Simulation summary

A Ga atom (bonded to 4 O; 3.23 Å from the defect) at an O vacancy holding two H (charge 0; as two H on metals; the missing O was bonded to 2 In, 1 Ga and 1 Zn; nearest metals In at 2.0 Å, Ga at 2.3 Å, In at 2.5 Å, Zn at 2.5 Å and Zn at 3.4 Å) in a-InGaZnO4 (low density, 4.75 g/cc) was studied in LAK on r2SCAN geometries (remark: such values missed their lab check; a learned potential made the glass), where its quadrupole coupling C_Q of ⁷¹Ga equals 21.2 MHz.
Within optB88-vdW//r2SCAN+rVV10, the reaction [C8H17O3P]H* + Ru(EtCp)2 → [C8H17O3P]Ru(EtCp)* + EtCpH (Ru(EtCp)2 = bis(ethylcyclopentadienyl)ruthenium) at a full inhibitor layer of octylphosphonic acid (bound by OctPO3H2 + OH* → PC8H18O3* + H2O; 0.7 per nm²) on methylated amorphous SiO2 as a model for SiOCH, with 2.8 Si–CH3 nm⁻² and 1.4 OH nm⁻² (1.45 nm² supercell) (remark: not checked against measurements; an unconfirmed saddle; one patch of a glass that a learned potential made; the slab may have a lower form) is found to have a transition-state energy (relative to the separated reactants) of 0.86 eV and an activation barrier (from the adsorbed state) of 2.05 eV.
Within transition-state theory on optB88-vdW//r2SCAN+rVV10, the reaction Ru(dmbd)(CO)3 → Ru(dmbd)(CO)2* + CO* (Ru(dmbd)(CO)3 = tricarbonyl(2,3-dimethylbutadiene)ruthenium) at a full inhibitor layer of acetylacetone (enol) (bound by Hacac → C5H7O2* + ½ H2; 2.5 per nm²) on bare Ru(0001) (1.57 nm² cell, gas at 10 Pa) (remark: not checked against measurements; from a constrained structure, not a true saddle; the inhibitors move aside, over an unknown barrier; the top may be a constrained point on the way into the layer; with estimated vibrations) is found to have a log10 of the net rate per site in s⁻¹, ignoring competing reactions (150 °C) of -13.1, a log10 of the net rate per site in s⁻¹, ignoring competing reactions (250 °C) of -11.1 and a log10 of the net rate per site in s⁻¹, ignoring competing reactions (350 °C) of -9.7.
The etch step (*Ge)SiCl3 + Cl2(g) → *GeCl + SiCl4(g) (Cl2 breaking the last Si-Ge back bond; once the site has reacted with 2 Cl2; Ge in place of two of the site's Si neighbours) on Si(100)-(2×1):Cl with one Cl on each dimer atom (1.18 nm² surface cell) was studied in r2SCAN+rVV10 (remark: not checked against measurements; includes the strain of a crowded layer), where its reaction energy (from the separated reactants to the separated products) equals -4.07 eV.